When a substitutional antimony impurity at the mercury site (Sb_{Hg}) in MgHgZnS3 (C2) (1 in 5) is calculated with HSE06, the calculated gap between the highest occupied and lowest unoccupied levels is 0.943 eV, the net spin magnetic moment per cell is 1 Bohr magnetons and the maximum spin magnetic moment on a single atom is 0.485 Bohr magnetons.

We ran r²SCAN+rVV10 on a neutral Te vacancy in Pt3TeS3Se2 (P3m1) (36-atom cell, from the pure elements) and found that its E_f is 1.64 eV.

When Co3CuAl2 (P4mm) is calculated with PBEsol, the formation energy is -0.24 eV atom⁻¹.

We ran PET-MAD-S 1.6 (machine-learned potential) on a neutral antimony antisite on the gold site (Sb_{Au}) (8-fold site) in Ca4Au3Sb (I4/mmm) (32-atom cell, from the pure elements) and found that its E_f is -0.75 eV.